Simulation summary

According to r2SCAN, Pb6AmF15 in R3m has a mean atomic volume of 16 A^3/atom.

At the HSE06 level, Li2Mg2Si4O11 in P-1 shows a computed bandgap of 7.0 eV.

According to r2SCAN+U, GdCr3(BO3)4 in R32 has a valence band effective density of states N$_{v}$ at 300 K of 1.4e+20 cm^-3, a valence-band separation E$_{v1}$ − E$_{v2}$ within the VBM spin channel of 0.04 eV and a separation of the valence-band edges of the two spin channels of 0.93 eV.

According to r2SCAN, Pd3Zn3Al in R-3m has a real part of the dielectric function at 633 nm of -15 and an imaginary part of the dielectric constant at a wavelength of 633 nm of 8.1.

At the r2SCAN+rVV10 level, Au$_{2}$Sb$_{3}$Xe$_{2}$F$_{19}$ in P$\bar{1}$ shows an Au 5d orbital occupancy per atom of 9.3, a mean energy of the filled gold 5d states measured from the valence band edge of -2.11 eV, a Sb 5s orbital occupancy per atom of 0.6, a mean energy of the filled antimony 5s states measured from the valence band edge of -8.76 eV, a Sb 5p orbital occupancy per atom of 0.8 and a mean energy of the filled antimony 5p states measured from the valence band edge of -5.45 eV.

According to r2SCAN, Mg$_{2}$PdAl in P6$_{3}$/mmc has a mean Bader effective charge Q$_{B}$ of Mg of 1.50 e, a mean Bader effective charge Q$_{B}$ of Pd of -3.91 e and a mean Bader effective charge Q$_{B}$ of Al of 0.92 e.

At the r2SCAN level, CuGaZrS$_{3}$ in Cmcm shows a mean Bader effective charge Q$_{B}$ of Cu of 0.44 e, a mean Bader effective charge Q$_{B}$ of Ga of 0.71 e, a mean Bader effective charge Q$_{B}$ of Zr of 2.13 e and a mean Bader effective charge Q$_{B}$ of S of -1.10 e.

According to r2SCAN+U, AlCrF$_{6}$ in P$\bar{3}$1c has a magnitude of the Cr quadrupole coupling constant of 1.04 MHz, a highest Cr NQR frequency of 0.521 MHz, a zz component of the F electric-field-gradient tensor in its principal axis system of 12.3 ×10²¹ V/m² and an EFG asymmetry (F) of 0.29.

At the r2SCAN+rVV10 level, Ba$_{6}$Se$_{5}$ in C2/m shows a mean Bader effective charge Q$_{B}$ of Ba of 1.32 e and a mean Bader effective charge Q$_{B}$ of Se of -1.49 e.

At the r2SCAN level, Ti$_{6}$GeBi$_{2}$ in P$\bar{6}$2m shows a zz component of the Ge electric-field-gradient tensor in its principal axis system of -5.82 ×10²¹ V/m², an EFG asymmetry (Ge) of 0.00, a magnitude of the Ge quadrupole coupling constant of 27.6 MHz, a highest Ge NQR frequency of 4.60 MHz, a zz component of the Bi electric-field-gradient tensor in its principal axis system of 9.99 ×10²¹ V/m² and an EFG asymmetry (Bi) of 0.00.

At the r2SCAN level, TiPd$_{5}$Si in P4/mmm shows a computed bandgap of 0.0 eV.

According to r2SCAN, CaCoZn in Cm has a ρ × λ (worst axis) of 61.9 ×10⁻¹⁶ Ω m² and a transport spin polarization of 63 %.

According to HSE06, Nd$_{2}$MgGe$_{2}$ in P4/mbm (remark: 4f levels left out) has a computed bandgap of 0.0 eV.

At the r2SCAN level, Ca$_{3}$Th$_{2}$ZrP$_{6}$ in C2/m shows an energy offset between the first and second valence bands of 0.00 eV.

According to r2SCAN, Ba3Pd2Ga3 in Cmcm has a reflectance (λ = 450 nm) of 47 %, a reflectance (λ = 550 nm) of 49 %, a reflectance (λ = 633 nm) of 55 % and a reflectance (λ = 650 nm) of 57 %.

According to r2SCAN, PbY2O2 in I4/mmm has an imaginary dielectric function ε$_{2}$ (interband only) at 0.5 eV of 4.5, an imaginary dielectric function ε$_{2}$ (interband only) at 0.75 eV of 1.4, an imaginary dielectric function ε$_{2}$ (interband only) at 1 eV of 0.74, an imaginary dielectric function ε$_{2}$ (interband only) at 1.25 eV of 0.44, an imaginary dielectric function ε$_{2}$ (interband only) at 1.5 eV of 0.29 and an imaginary dielectric function ε$_{2}$ (interband only) at 2 eV of 0.15.